DFT results

1. h-BN (P63/mmc, hexagonal), (H_i–Si_B) defect complex, at the measured lattice, charge +1, spin 1/2, about Cs symmetry, nucleus: H with 1 N at 1.03 Å, part of the defect, 2.24 Å from the atom with the most spin: PBEsol on HSE06 geometries (remark: this charge is never the stable one) isotropic ¹H hyperfine coupling a 26.6 MHz, axial ¹H hyperfine coupling b (A∥ = a + 2b) 3.03 MHz, net spin on the atom (in its Voronoi cell) 0.021 electrons
2. metal-ferroelectric-metal stack of (111)-oriented Pca2_1 Hf0.5Zr0.5O2 and Ir(111) electrodes at zero bias, 6 cation planes thick, ordered alloy, fcc Ir strained to fit the film, abrupt single-domain model, polarization counted from cubic fluorite, polarized from bottom to top, with one O vacancy just above cation plane 5 from the bottom (by its place in the cubic fluorite), on a site that is threefold in the bulk, one per 45 Å², neutral cell, planes counted from the interface that the polarization points away from: r2SCAN+rVV10 (remark: not checked against measurements; the vacancy moved to another sort of site, and these values are for that one) out-of-plane polar cation-anion offset in cation plane 1 0.13 Å, out-of-plane polar cation-anion offset in cation plane 2 0.18 Å, out-of-plane polar cation-anion offset in cation plane 3 0.18 Å, out-of-plane polar cation-anion offset in cation plane 4 0.18 Å, out-of-plane polar cation-anion offset in cation plane 5 0.17 Å, out-of-plane polar cation-anion offset in cation plane 6 0.32 Å
3. bare GaN(10-10), ordered monolayer of the carboxylic acid C12H24O2 (R-COOH → RCOO* + H*, R = undecyl, H* on a surface anion), 2.43 molecules per nm², 2 per cell: rev-vdW-DF2 (remark: this kind of calculation missed its lab check; such changes were mostly too negative) change in work function on coating (the step in the vacuum level, with no band bending) -1.06 eV
4. OH-terminated monoclinic HfO2(001) (7.6 bridging OH nm⁻²), band of the antisymmetric Hf-O stretch of OH bonded to three Hf (mixed with the antisymmetric Hf-O stretch of OH bonded to two Hf; one mode per cell) at the reacting site after the step O-H* + HfCl4 → O-HfCl3* + HCl, 1.1 nm² supercell: rev-vdW-DF2 (remark: the product may have lower forms) mean length of the stretching bonds 2.232 Å
5. amorphous 2:1:3 indium-gallium-zinc oxide, O atom (bonded to 2 In and 2 Zn; to 3 In and 1 Zn without the defect; 3.51 Å from the defect) at interstitial H (charge -1; as a hydroxyl; nearest metals Zn at 2.5 Å, Zn at 2.6 Å, In at 2.8 Å, Ga at 3.0 Å and In at 3.2 Å): r²SCAN (remark: such values missed their lab check; a learned potential made the glass; it may ionize in a larger cell; metals trap two of the electrons, and in HSE06 such forms are almost never as stable as charge +1; includes a lasting rearrangement of the glass) quadrupole coupling C_Q of ¹⁷O -2.34 MHz, field-gradient asymmetry η 0.72
6. θ-Al2O3, point defect Hf_Al, Al site, CN = 6 (O), d_avg = 1.93 Å, M = 1 μB (q = 0), 0 μB (q = -1): DD-r2SCAN + one-dimensional multiphonon theory with HSE06 coupling (remark: such values missed their lab check badly, and real capture can be far faster) direct multiphonon capture cross-section at 300 K (electron capture at charge 0) 7.7e-14 cm²
7. Si42C10O64 model of amorphous silicon oxycarbide containing 9 at.% carbon and no hydrogen, reaction Si-O + CH3OH → Si-OCH3 + H-O of one molecule with one Si-O bond, single typical site: bond length 1.66 Å, Si under attack with 3 O and 1 C neighbors, departing O with 2 Si neighbors and a bond angle of 129°: r2SCAN on r2SCAN+rVV10 geometries (remark: not checked against measurements; the glass is a bond-switching model) energy of the molecule beside the bond before it reacts (relative to the free gas and the empty glass) -0.27 eV
8. gaseous Cu(acac)(C2Me2), name: (acetylacetonato)(2-butyne)copper: PBE0-D3(BJ)//ωB97X-D3(BJ) (remark: not checked against measurements) vertical ionization energy 7.65 eV
9. amorphous 10:1:1 indium-gallium-zinc oxide, O atom (neighbours In at 2.14 Å (which has 5 O), In at 2.15 Å (5 O), In at 2.26 Å (6 O), In at 2.40 Å (5 O); 2.37 Å from the defect) at an O vacancy (charge +2; the missing O was bonded to 4 In; nearest metals In at 2.1 Å, In at 2.2 Å, In at 2.5 Å, In at 2.6 Å and Zn at 3.4 Å), 1 eV smearing, energy calibration from the experimental ZnO peak position: LAK with a full core hole on r2SCAN geometries (remark: such values missed their lab check; a learned potential made the glass) onset of the O K-edge absorption (where the cross-section reaches 0.25 Mb) 530.93 eV, centroid of the O K-edge absorption (over 528 to 548 eV) 538.12 eV, peak energy of the O K-edge absorption (1st of 3 peaks) 533.0 eV, peak energy of the O K-edge absorption (2nd of 3 peaks) 538.8 eV, peak energy of the O K-edge absorption (3rd of 3 peaks) 543.7 eV
10. HfC (Fm-3m, cubic), interstitial Fe (Fe_i) diffusion: PBEsol on r2SCAN geometries (remark: not checked against measurements) migration barrier (in all three dimensions) 0.99 eV, solution energy at the highest saddle (against bulk Fe) 7.12 eV
11. α-cristobalite SiO2(101) with 4.9 single silanols per nm², C atom (in C4H13N2OSi; bonded to 3 H and N; one of 4 alike) of the adsorbed product of the step O-SiH(NMe2)2* + H2O2 → O-Si(NMe2)2(OH)* + H2O (earlier: SiH(NMe2)3 binds at O-H and loses NMe2 as HNMe2), coverage 0.61 per nm²: r2SCAN ΔSCF on r2SCAN+rVV10 geometries (remark: not checked against measurements; the product may have lower forms) core-level C 1s binding-energy shift (relative to C bonded to 3 H and N in gaseous SiH(NMe2)3) 0.22 eV, initial-state part of the C 1s shift (relative to C bonded to 3 H and N in gaseous SiH(NMe2)3) 0.71 eV, final-state (screening) part of the C 1s shift (relative to C bonded to 3 H and N in gaseous SiH(NMe2)3) -0.49 eV
12. Al_W with an adjacent S vacancy in freestanding single-layer 2H-WS2: HSE (remark: such values missed their lab check) transition level above valence band (-1/-2) 2.50 eV, transition level below conduction band (-1/-2) -0.14 eV, transition level relative to the vacuum level (-1/-2) -3.61 eV